DFT results

Crystal	System	Functional	Remark	Result
wurtzite AlN with Sc on 41.7% of the cation sites	stress-free, one quasi-random Al28Sc20N48 cell	DFT-HSE06	-	ε⊥^S (static, E ⊥ c) 9.54; static dielectric constant along c at fixed strain 13.82
Zn/Zr co-substituted wurtzite AlN with cation-site fractions of 8.33% Zn and 8.33% Zr	stress-free, one quasi-random Al40Zn4Zr4N48 cell	DFT-HSE06	-	ε⊥^S (static, E ⊥ c) 8.73; static dielectric constant along c at fixed strain 11.68
wurtzite AlN doped with 33.3% Lu on the cation sites	(0001) film at +3% biaxial strain, one quasi-random Al32Lu16N48 cell	r2SCAN+rVV10	not checked against measurements	ε⊥^S (static, E ⊥ c) 9.88; static dielectric constant along c at fixed strain 14.18
wurtzite ZnO with Ca on 8.33% of the cation sites	stress-free, one quasi-random Zn44Ca4O48 cell	r2SCAN+rVV10	not checked against measurements	ε⊥^S (static, E ⊥ c) 8.54; static dielectric constant along c at fixed strain 9.66
hexagonal wurtzite ZnO containing magnesium on 50% of cation sites, arranged as whole columns along [0001]	stress-free, Zn24Mg24O48 cell	DFT (LDA)	not checked against measurements	ε⊥^S (static, E ⊥ c) 6.92; static dielectric constant along c at fixed strain 7.88
vacancy-compensated Zn-doped wurtzite GaN (Zn on 12.5% of cation sites, vacancies on 4.17% of N sites)	stress-free, one quasi-random Ga42Zn6N46 cell	DFT-HSE06	not checked against measurements	ε⊥^S (static, E ⊥ c) 9.18; static dielectric constant along c at fixed strain 10.19
wurtzite ZnS with Cd on 25% of the cation sites	stress-free, one quasi-random Zn36Cd12S48 cell	DFT-HSE06	not checked against measurements	ε⊥^S (static, E ⊥ c) 8.31; static dielectric constant along c at fixed strain 8.85; εxx^∞ (x ⊥ c) 5.10; out-of-plane optical dielectric constant (parallel to c) 5.18
wurtzite GaN doped with 4.17% Nd on the cation sites	stress-free, one quasi-random Ga46Nd2N48 cell	DFT-PBEsol	not checked against measurements	ε⊥^S (static, E ⊥ c) 10.64; static dielectric constant along c at fixed strain 11.83